adsorbate-free Al(111), surface Al atom (bonded to 7 Al, and to Cl of the adsorbate; 0.3 Å above the adsorbate-free surface's top heavy atom) beside the adsorbed product of the step MoO2Cl2 → MoOCl2* + O*, coverage 0.91 per nm² | r²SCAN on r²SCAN+rVV10 geometries (remark: the product may have lower forms) | Bader charge of Al (ground state): 0.51 e | Bader charge of Al (with the core hole, counting its charge): -0.70 e
clean α-Al2O3(0001) surface, surface Al atom (bonded to 3 O, and to F of the adsorbate; 0.3 Å above the adsorbate-free surface's top heavy atom) beside intact adsorbed WF6, coverage 0.73 per nm² | r²SCAN on r²SCAN+rVV10 geometries (remark: partly dissociated, with a bond stretched by over 18%; at best metastable, as a reacted form is lower; a bond of the surface opens) | Bader charge of Al (ground state): 2.49 e | Bader charge of Al (with the core hole, counting its charge): 2.99 e
silanol-terminated SiO2 (α-cristobalite, (101) face) with 4.9 single ≡Si–OH sites per nm², Al atom (bonded to Cl, and to O of the surface) of intact adsorbed AlCl, coverage 0.61 per nm² | r²SCAN on r²SCAN+rVV10 geometries (remark: at best metastable, as a reacted form is lower) | Bader charge of Al (ground state): 0.99 e | Bader charge of Al (with the core hole, counting its charge): 1.43 e | adsorbate's gain of Bader electrons with the core hole (which overstates the charge transfer): 0.30
bare Cu(111), Al atom (bonded to 3 Cl, and to 3 Cu of the surface) of intact adsorbed AlCl3, coverage 1.14 per nm² | r²SCAN on r²SCAN+rVV10 geometries | Bader charge of Al (ground state): 2.22 e | Bader charge of Al (with the core hole, counting its charge): 1.70 e | adsorbate's gain of Bader electrons with the core hole (which overstates the charge transfer): 1.24
rhombohedral lanthanum aluminum oxide, oxygen–lanthanum divacancy, charge -1, atom: Al with 5 O at 1.78 to 1.88 Å, 2.1 Å from the defect | DFT (r2SCAN) | Bader charge of Al (ground state): 2.48 e | change in the Bader charge of Al (from the perfect crystal): -0.04 e
clean (110)-oriented NiAl surface, surface Al atom (bonded to 6 Ni and 3 Al, and to O of the adsorbate; 0.2 Å above the adsorbate-free surface's top heavy atom) beside intact adsorbed N2O, coverage 1.08 per nm² | r²SCAN on r²SCAN+rVV10 geometries (remark: at best metastable, as a reacted form is lower) | Bader charge of Al (ground state): 1.88 e | Bader charge of Al (with the core hole, counting its charge): 0.64 e
clean (10-10)-oriented AlN surface, surface Al atom (bonded to 3 N, and to Cl of the adsorbate; level with the adsorbate-free surface's top heavy atom; Al-N 1.84 to 1.92 Å, Al-adsorbate Cl 2.28 Å; one of 2 alike) beside intact adsorbed ZrCl4, coverage 1.08 per nm² | r²SCAN on r²SCAN+rVV10 geometries | Bader charge of Al (ground state): 2.40 e | Bader charge of Al (with the core hole, counting its charge): 2.62 e
amorphous Ru50Ta50 with one added Al atom, relaxed from the largest voids, mean over sites | DFT (r2SCAN) (remark: a learned potential made the glass) | Bader charge of Al (at the easiest hop's saddle): 1.45 e | Bader volume of Al (at the easiest hop's saddle): 8.1 Å³ | magnetic moment of Al (at the easiest hop's saddle): 0.0 μB | distance from Al to its nearest atom (at the easiest hop's saddle): 2.40 Å
clean (110)-oriented RuAl surface, surface Al atom (bonded to 6 Ru and 3 Al, and to In of the adsorbate; 0.2 Å below the adsorbate-free surface's top heavy atom) beside intact adsorbed InMe3, coverage 1.00 per nm² | r²SCAN on r²SCAN+rVV10 geometries (remark: at best metastable, as a reacted form is lower) | Bader charge of Al (ground state): 1.72 e | Bader charge of Al (with the core hole, counting its charge): 0.24 e
isolated Al atom on suspended defect-free single-layer h-BN, strained 4% biaxially in tension, where it lands | r²SCAN+rVV10 | Bader charge of Al: 0.39 e | Hirshfeld moment of Al: 0.51 μB | net spin moment: 1 μB | shortest Al-N distance: 2.33 Å | shortest Al-B distance: 2.53 Å
SiC (P63mc), Al on C's site at the single Shockley stacking fault (3,1) on (0001), 4H polytype, Zhdanov numbers counted towards the Si face, charge -1 | r²SCAN (VASP) | Bader charge of Al (on the site nearest the fault plane): 1.9 e | shortest Al-Si distance (on the site nearest the fault plane): 2.176 Å | displacement of Al off its site (on the site nearest the fault plane): 0.03 Å | Bader charge of Al (far from the fault): 1.9 e | shortest Al-Si distance (far from the fault): 2.174 Å | displacement of Al off its site (far from the fault): 0.01 Å
Nb2N (niobium subnitride) (P-31m, No. 162), Al(i) migration | DFT (r2SCAN) | Bader charge of Al (at the transition state): 0.55 e | magnetic moment of Al (at the transition state): 0.0 μB | relaxation volume (at the transition state): 15.5 Å³ | shortest Al-Nb distance (at the transition state): 2.24 Å | shortest Al-N distance (at the transition state): 2.72 Å